Calculated properties

Hf4SSe5Te2 (P3m1), neutral Te-on-Se antisite (site 2 of 5), 36-atom cell by rev-vdW-DF2 => density of states within about 0.4 eV of the Fermi level 0.234 states/eV per atom
Cr3NAs (I4/mcm) by HSE12 => density of states within about 0.4 eV of the Fermi level 0.249 states/eV per atom, spin polarisation near the Fermi level 56.64 %, largest spin moment on one atom 3.317 μB
Pd2Te3 (R-3m), neutral Pd vacancy, supercell of 35 atoms by GGA-PBEsol => density of states within about 0.4 eV of the Fermi level 0.541 states/eV per atom
Sr2PdAg3Sb4 (P-4m2), Ag-site Ni (5-fold site), 6.67% Ni substitution by HSE => density of states within about 0.4 eV of the Fermi level 0.328 states/eV per atom
La2ScRh4Ge3 (C222), Ge-site Bi (8-fold site), 1 in every 9 substituted by r²SCAN+D3(BJ) => density of states within about 0.4 eV of the Fermi level 0.550 states/eV per atom
Co6ZrSi4 (P-6m2), neutral Si-on-Co antisite (12-fold site), supercell of 33 atoms by GGA-PBEsol => density of states within about 0.4 eV of the Fermi level 0.624 states/eV per atom
GaAl2N2As (P3m1), Al-site Hg (site 3 of 4), 1 in every 16 substituted by optB86b-vdW => density of states within about 0.4 eV of the Fermi level 0.084 states/eV per atom
V7Ir (I4/mmm), neutral Ir-on-V antisite (site 1 of 3), 32-atom cell by r²SCAN => density of states within about 0.4 eV of the Fermi level 0.808 states/eV per atom
ZrWMo2S8 (P3m1), Zr-site Bi, 1 in every 4 substituted by HISS => density of states within about 0.4 eV of the Fermi level 0.097 states/eV per atom
CsCl-type VRu, vanadium-site Mn, 25% Mn substitution by HSE (remark: doubtful: the cells may be in different spin or electronic states, so their differences needn't come from the stated change) => density of states within about 0.4 eV of the Fermi level 0.468 states/eV per atom
Au4AgCu2Sn5 (P3m1), neutral Au vacancy (site 4 of 4), 36-atom cell by GGA-PBEsol => density of states within about 0.4 eV of the Fermi level 0.384 states/eV per atom
AuCu3Sn2Bi2 (P3m1), neutral Au-on-Cu antisite (next to 1 Au, 1 Cu and 6 Sn), supercell of 32 atoms by GGA-PBEsol => density of states within about 0.4 eV of the Fermi level 0.401 states/eV per atom